DFT results

[DFT-HSE06] 4H-carborundum, interstitial hydrogen adjacent to a chlorine substitutional on carbon, at the h site of C, total magnetic moment 1 μ_B for q = +1 and 0 μ_B for q = 0, metastable configuration for q = +1: configuration-coordinate difference ΔQ between the q = +1 and q = 0 equilibrium geometries = 0.95 amu^½ Å, max. atomic displacement, +1/0 = 0.13 Å